Computed values

An O atom (bonded to 1 Ga and 2 Zn at 1.81 to 1.93 Å) in amorphous mixed oxide of indium, gallium and zinc in the atomic proportions 1:1:4 (pristine, quenched model 6) was studied in LAK on r²SCAN geometries (remark: such values missed their lab check; a learned potential made the glass), where its C_Q(¹⁷O) equals 4.92 MHz.

Within r²SCAN, an O atom (bonded to 2 Ga and 1 Zn; 2.99 Å from the defect) at interstitial H (charge -1; as H on metal; nearest metals Ga at 1.5 Å, Zn at 2.4 Å, Ga at 2.5 Å, Ga at 2.9 Å and Ga at 3.3 Å) in a-Ga-Zn-O (cation ratio Ga:Zn = 2:1) (remark: such values missed their lab check; a learned potential made the glass; usually not the lowest form at this charge) is found to have a C_Q(¹⁷O) of 5.22 MHz and an EFG tensor asymmetry of 0.31.

An O atom (bonded to 3 Ga at 1.87 to 1.93 Å) in a-In-Ga-O (cation ratio In:Ga = 1:2) (pristine, quenched model 3) was studied in LAK on r²SCAN geometries (remark: such values missed their lab check; a learned potential made the glass), where its C_Q(¹⁷O) equals 5.26 MHz.

An O atom (bonded to 4 Zn; 3.00 Å from the defect) at interstitial H (charge +1; as a hydroxyl; nearest metals Zn at 2.2 Å, Ga at 2.5 Å, Zn at 2.5 Å, Zn at 2.9 Å and Ga at 3.0 Å) in a-Ga-Zn-O (cation ratio Ga:Zn = 1:2) was studied in r²SCAN (remark: such values missed their lab check; a learned potential made the glass), where its C_Q(¹⁷O) equals -2.06 MHz and its EFG tensor asymmetry equals 0.30.